Compound; Case; Method; Remark; Result
the reaction cyclo[CH(O)CHCHCHCH]* → (Cp)* + O* on Mo(111); -; RPBE//rev-vdW-DF2; not checked against measurements; reaction energy (each species adsorbed separately) -1.38 eV
otherwise hydrogen-terminated Ge(110) surface; "band of the Ge-H stretch of GeH bonded to three Ge (mixed with the Si-H stretch of SiH bonded to Ge; one mode per cell) at the reacting site after the step SiH3* → SiH* + H2(g) (at two bonded surface atoms (Ge-SiH3 and Ge-H)), simulation cell of 1.4 nm²"; r2SCAN+rVV10; "not checked against measurements; this method's intensities are noisy on Si and Ge, and weak ones by twofold or more; the product may have lower forms"; infrared intensity (per cell, field normal to the surface) 11 km/mol
Si adatom on Si-terminated fluorite CoSi2(311); lowest-energy termination, no surface reconstruction; PBEsol + transition-state theory with r2SCAN vibrations; "the same calculation in r2SCAN missed its lab check on pure metals' adatoms; the vibrations may not be converged with the k-points; this ideal face wouldn't be stable in equilibrium"; log10 of the defect's own diffusion coefficient in cm²/s at 300 °C (across [0-11]) -7.5
Mo at the Σ9 (114)[1-10] symmetric tilt grain boundary in bcc W; substituting for W 1.3 Å from the boundary plane, one solute atom per 0.85 nm²; r2SCAN; this method missed its lab check; segregation energy from a substitutional site in bulk W (negative if bound) -0.11 eV
decomposition of adsorbed Ru(PF3)5 to adsorbed Ru(PF3)4 and adsorbed PF3 on the Ru(0001) surface; -; rev-vdW-DF2; this method puts whole depositions too far uphill; reaction energy (each species adsorbed separately) -2.85 eV
single Mo atom on freestanding 1H-MoSe2 monolayer with two adjacent Se column vacancies (four Se atoms missing); -; rev-vdW-DF2 on r2SCAN+rVV10 geometries; the same calculation in r2SCAN+rVV10 missed its lab check; "binding energy (at its deepest site, against the free atom, positive if bound) 5.64 eV; energy relative to the free atom (at the transition state for passing through) -4.79 eV; energy relative to an adatom on the pristine sheet (at its deepest site) -4.53 eV; energy relative to an adatom on the pristine sheet (at the transition state for passing through) -3.67 eV"
amorphous InGaZnO_x (In/Ga/Zn molar ratio 1/1/4); "O atom (neighbours Zn at 1.93 Å (which has 4 O), Zn at 1.97 Å (4 O), In at 2.04 Å (5 O); 2.77 Å from the defect) at interstitial H (charge -1; as H on metal; nearest metals Zn at 1.6 Å, Zn at 2.0 Å, Zn at 2.5 Å, Zn at 2.7 Å and Zn at 3.1 Å)"; r2SCAN; "such values missed their lab check; a learned potential made the glass; usually not the lowest form at this charge; the sign means little, as η is near 1"; "quadrupole coupling C_Q of ¹⁷O 4.32 MHz; field-gradient asymmetry η 0.94"
ligand redistribution NbF5(g) + Zn(C2H5)2(g) → Nb(C2H5)F4(g) + Zn(C2H5)F(g); -; ωB97X-D3(BJ); -; "Nb-F distance (reacting bond in the first reactant) 1.87 Å; Nb-F Mayer bond order (reacting bond in the first reactant) 0.93; Hirshfeld charge on the Nb in the first reactant 1.16 e; Zn-C distance (reacting bond in the second reactant) 1.96 Å; Zn-C Mayer bond order (reacting bond in the second reactant) 0.97; Hirshfeld charge on the Zn in the second reactant 0.48 e"